DFT results

[PBEsol] CdAl₄P₄Se (R3m), neutral Al antisite on the P site (site 1 of 4), 40-atom supercell, referenced to the pure elements (remark: doubtful): formation enthalpy = 3.51 eV
[SOGGA11] Ba₆Ga₅O (R-3c), neutral Ba vacancy defect, 24-atom supercell, referenced to the pure elements (remark: doubtful: it includes the strain energy of another functional's geometry): formation enthalpy = 0.57 eV
[PBEsol] Sc4AgZn2Al (R-3m), neutral Sc-on-Al antisite, 32-atom cell, from the pure elements: formation enthalpy = 1.82 eV
[rev-vdW-DF2] SnHgSe₂ (R3m), neutral Sn antisite on the Hg site, 28-atom supercell, referenced to the pure elements: formation enthalpy = -1.34 eV